DFT results

[r2SCAN and r2SCAN+rVV10] CsC4O3SF9 (P21): high-frequency dielectric constant = 2.05, ε0 − ε∞ = 0.99, refractive index (RI) = 1.43, birefringence = 0.013, reflectivity below the band gap = 0.032, αe = 15.7 Å³ per formula unit